Calculated properties

Formula & Symmetry & Case & Functional & Mean lattice thermal conductivity at 600 K by the Boltzmann equation in r2SCAN [W/(m K)] & Lattice thermal conductivity in its worst direction at 600 K by the Boltzmann equation in r2SCAN [W/(m K)] & Ratio of the best direction's lattice thermal conductivity to the worst's at 600 K by the Boltzmann equation in r2SCAN & Mean width of the phonons, as a share of their frequency, at 600 K by the Boltzmann equation in r2SCAN [%] & Share of the lattice thermal conductivity that is tunnelling between modes at 600 K by the Boltzmann equation in r2SCAN [%] \\
\hline
Ba$_{2}$CaLaSb$_{3}$ & P3c1 & temperature: 600 & Boltzmann equation in r2SCAN+rVV10 & 0.46 & 0.39 & 1.48 & 4.7 & 53 \\